trigonal Zn₂SrP₂ (P-3m1)
functional: G0W0 from r²SCAN
theoretical smallest vertical QP gap minus fundamental QP gap (G₀W₀ without e–h interaction): 0.20 eV

triclinic ZnGe₂P₂ (P1)
functional: HSE06 hybrid DFT
theoretical minimum direct band gap: 1.67 eV

Mg2PdP (F-43m)
functional: r2SCAN meta-GGA
formation enthalpy: -0.21 eV/atom

cubic potassium iodide (KI) (Fd-3m)
functional: DFT (PBE)
formation enthalpy: -1.07 eV/atom
experiment: KI (NaCl type, Fm-3m): formation enthalpy = -327.6 kJ/mol, or -1.698 eV/atom (298 K)

Ti4FeB6 (Cmmm)
functional: r2SCAN meta-GGA
remark: the magnetic order is undecided
net spin moment: 0.05 Bohr magnetons per atom

triclinic KBS₂O₈ (P1)
functional: r2SCAN meta-GGA
D_calc: 2.63 g cm⁻³

hexagonal Ir₂EuLa₃Si₆ (P6/mmm)
functional: r2SCAN meta-GGA
elastic shear modulus: 63 GPa
Young's modulus: 155 GPa

marcasite-type nickel diantimonide
functional: r2SCAN meta-GGA
net spin moment: 0.00 Bohr magnetons per atom

monoclinic Mn₃F₈ (P2)
functional: r²SCAN+U
formation enthalpy: -2.80 eV/atom

monoclinic manganese(III) arsenate (MnAsO₄) (C2/c)
functional: r²SCAN+U+rVV10
D_calc: 4.63 g cm⁻³
E_compound − E_competing phases: 22 meV/atom

tetragonal Cu₂Ca₃O₄Br₂ (I4/mmm)
functional: r²SCAN linear response
spin-wave bandwidth (linear response): 557 meV
Curie-Weiss temperature from linear response: -311 K
linear-response magnon speed: 172.7 km s⁻¹

Li2(N3)Cl (Ibam)
functional: DFT (PBE)
theoretical minimum direct band gap: 4.12 eV

triclinic CoGeF₈ (P-1), element: Li
functional: r²SCAN+U
average voltage V_ave on Li uptake: 6.90 V
gravimetric capacity when filled with Li: 92 mAh/g

rhombohedral YLuN₂ (R-3m)
functional: r2SCAN meta-GGA
V/N: 14.0 Å^3/atom

CaIn2As2 (R-3m)
functional: DFT (PBE)
net spin moment: 0.00 Bohr magnetons per atom

B1 neodymium monoselenide
functional: DFT (PBE)
remark: 4f moments left out
net spin moment: 0.00 Bohr magnetons per atom

tetragonal Ba₂O₃ (P4/mmm)
functional: r2SCAN meta-GGA
net spin moment: 0.00 Bohr magnetons per atom

orthorhombic OsY₂C₂ (Pnma)
functional: r2SCAN meta-GGA
V/N: 16.2 Å^3/atom

RbV3Sb5 (P6/mmm)
functional: DFT (PBEsol)
net spin moment: 0.00 Bohr magnetons per atom

Sr2CrOsO6 (Fm-3m), transition: Curie
functional: r²SCAN linear response, Monte Carlo
Curie temperature from linear response: 604 K
experiment: Curie temperature = 725 K (double perovskite)

tetragonal LiKSe (P4/nmm)
functional: DFT (PBE)
net spin moment: 0.00 Bohr magnetons per atom

hexagonal Bi₂PtLu₃Tm₃ (P-62m)
functional: r2SCAN meta-GGA
remark: 4f moments left out
highest magnetic moment on any atom: 0.28 μB
magnetization: 0.18 T
modulus of the electron spin polarization P(E_F): 13 %
energy change from FM to the most stable non-FM ordering: 19.7 meV per magnetic atom

monoclinic LaSr₂SbO₆ (P2₁/c)
functional: r2SCAN meta-GGA
V/N: 15.1 Å^3/atom

monoclinic Tl₂RbSbF₆ (Cm)
functional: HSE06 hybrid DFT
theoretical minimum direct band gap: 4.72 eV